Computed values

According to HSE06@PBE, ordered In0.5Ga0.5AlO3 (R3) (pressurized to 6 GPa) has a calculated electronic band gap of 4.90 eV.
According to PW91, RhCo (R-3m) (+2.4% biaxial strain in the (11-20) plane) has a magnetic moment per atom of 1.16 Bohr magnetons per atom.